| compound | symmetry | system | method | remark | surface formation energy [J/m²] |
|---|---|---|---|---|---|
| Ag3Al | R-3m | (11-20) surface plane, 7.2 Å slab | EAM (force field) | - | 1.1 |
| InAl3As3Sb | P3m1 | (11-20) surface, 10.4 Å film | r²SCAN+rVV10+SOC | doubtful: it includes the strain energy of another functional's geometry | 0.7 |
| BaPt4In6 | I-42m | (100) surface plane, 10.6 Å slab | HISS | doubtful: it includes the strain energy of another functional's geometry | 1.4 |
| KCuTe | P-6m2 | (11-20) surface plane, 11.0 Å slab | SevenNet-l3i5 (machine-learned potential) | - | 0.3 |
| nickel germanide | P4/nmm | (001) surface plane, 14.4 Å slab | HSEsol+SOC | doubtful: it includes the strain energy of another functional's geometry | 1.7 |
| Cu4Al | I4/m | (101) surface plane, 9.2 Å slab | rev-vdW-DF2 | doubtful: it includes the strain energy of another functional's geometry | 1.8 |
| rock-salt lead polonide | - | (110) surface plane, 11.6 Å slab | DFT-r2SCAN | - | 0.4 |
| Ba4SbBiO | I4mm | (100) surface plane, 7.8 Å slab | MACE-MPA-0 (machine-learned potential) | - | 0.5 |